Calculated properties

| compound | space group | functional | remark | ΔHf [eV/atom] | expt. |
|---|---|---|---|---|---|
| ZrCoNi₂Al₄ | P4/mmm | PET-OMat-S (machine-learned potential) | - | -0.49 | - |
| BaSr3Pd | I4mm | AM05 | - | -0.24 | - |
| Mn3Co2Pt3Ni4 | P2/m | GGA-PBEsol | - | -0.05 | - |
| XeF₂ | Fm3̄m | LDA | doubtful: it includes the strain energy of another functional's geometry | -0.10 | XeF2 (solid, I4/mmm): formation enthalpy -39.2 kcal/mol, or -0.567 eV/atom (298 K) |
| Cd2Hg5S7 | R3m | PET-OMat-S (machine-learned potential) | - | -0.27 | - |
| Nb₂Ru | P3̄m1 | r²SCAN | - | -0.28 | - |
| CdHgZn₄S₆ | P3m1 | r²SCAN | - | -0.78 | - |
| Lu2Ni2O7 | Fd-3m | GGA-PBEsol | - | -2.10 | - |